Compound  Method  Remark  Result
Ir gate on HfSiO4  r²SCAN  a learned potential made the glass  work function of the parted electrode 5.17 eV; unrelaxed work of separation 0.923 J/m²
Cd3Fe on amorphous Al2O3  r²SCAN  a learned potential made the glass  work function of the parted electrode 3.91 eV; unrelaxed work of separation 0.562 J/m²
NiTi on amorphous HfO2  r²SCAN  a learned potential made the glass  work function of the parted electrode 3.59 eV; unrelaxed work of separation 3.14 J/m²
Ta3Be gate on ZrO2  r²SCAN  a learned potential made the glass  work function of the parted electrode 4.11 eV; unrelaxed work of separation 3.71 J/m²
Au3Ga gate on HfO2  r²SCAN  a learned potential made the glass  work function of the parted electrode 4.66 eV; unrelaxed work of separation 1.03 J/m²
Pt3Ta on amorphous ZrO2  r²SCAN  a learned potential made the glass  work function of the parted electrode 4.74 eV; unrelaxed work of separation 2.32 J/m²
MgSi gate on HfO2  r²SCAN  a learned potential made the glass  work function of the parted electrode 3.51 eV; unrelaxed work of separation 2.45 J/m²
SnV gate on ZrO2  r²SCAN  a learned potential made the glass  work function of the parted electrode 4.22 eV; unrelaxed work of separation 0.980 J/m²
BeMg gate on ZrO2  r²SCAN  a learned potential made the glass  work function of the parted electrode 3.65 eV; unrelaxed work of separation 2.28 J/m²
IrV gate on ZrO2  r²SCAN  a learned potential made the glass  work function of the parted electrode 4.14 eV; unrelaxed work of separation 3.28 J/m²
Pb3Mo gate on Al2O3  r²SCAN  a learned potential made the glass  work function of the parted electrode 3.89 eV; unrelaxed work of separation 0.263 J/m²
FeTa gate on HfO2  r²SCAN  a learned potential made the glass  work function of the parted electrode 3.98 eV; unrelaxed work of separation 3.18 J/m²
ScY on amorphous Al2O3  r²SCAN  a learned potential made the glass  work function of the parted electrode 2.98 eV; unrelaxed work of separation 4.63 J/m²
Au3Hf on amorphous Al2O3  r²SCAN  a learned potential made the glass  work function of the parted electrode 4.25 eV; unrelaxed work of separation 1.43 J/m²
GaNb on amorphous HfO2  r²SCAN  a learned potential made the glass  work function of the parted electrode 4.22 eV; unrelaxed work of separation 1.23 J/m²
Fe3In on amorphous Al2O3  r²SCAN  a learned potential made the glass  work function of the parted electrode 4.29 eV; unrelaxed work of separation 0.606 J/m²
AuMg gate on HfO2  r²SCAN  a learned potential made the glass  work function of the parted electrode 3.53 eV; unrelaxed work of separation 2.04 J/m²
Mo3Y on amorphous ZrO2  r²SCAN  a learned potential made the glass  work function of the parted electrode 3.19 eV; unrelaxed work of separation 3.64 J/m²
MoPt gate on HfSiO4  r²SCAN  a learned potential made the glass  work function of the parted electrode 4.49 eV; unrelaxed work of separation 1.24 J/m²
AlSi gate on HfSiO4  r²SCAN  a learned potential made the glass  work function of the parted electrode 4.21 eV; unrelaxed work of separation 1.67 J/m²
AlCo on amorphous ZrO2  r²SCAN  a learned potential made the glass  work function of the parted electrode 4.18 eV; unrelaxed work of separation 2.41 J/m²
Y gate on Al2O3  r²SCAN  a learned potential made the glass  work function of the parted electrode 3.01 eV
HfPt gate on Al2O3  r²SCAN  a learned potential made the glass  work function of the parted electrode 3.69 eV; unrelaxed work of separation 3.29 J/m²
LuV gate on ZrO2  r²SCAN  a learned potential made the glass  work function of the parted electrode 3.22 eV; unrelaxed work of separation 4.14 J/m²
Ca3Pt gate on HfO2  r²SCAN  a learned potential made the glass  work function of the parted electrode 2.78 eV
Sn3Ir gate on HfO2  r²SCAN  a learned potential made the glass  work function of the parted electrode 4.28 eV; unrelaxed work of separation 0.427 J/m²
ScY on amorphous HfO2  r²SCAN  a learned potential made the glass  work function of the parted electrode 3.06 eV; unrelaxed work of separation 3.89 J/m²
RuW gate on Al2O3  r²SCAN  a learned potential made the glass  work function of the parted electrode 4.34 eV; unrelaxed work of separation 2.15 J/m²
Pd3Cu on amorphous ZrO2  r²SCAN  a learned potential made the glass  work function of the parted electrode 4.79 eV; unrelaxed work of separation 1.33 J/m²
AlTi gate on ZrO2  r²SCAN  a learned potential made the glass  work function of the parted electrode 3.74 eV; unrelaxed work of separation 2.91 J/m²
Ta3Cr gate on ZrO2  r²SCAN  a learned potential made the glass  work function of the parted electrode 3.98 eV; unrelaxed work of separation 3.50 J/m²
Bi3Ir gate on ZrO2  r²SCAN  a learned potential made the glass  work function of the parted electrode 3.98 eV; unrelaxed work of separation 0.158 J/m²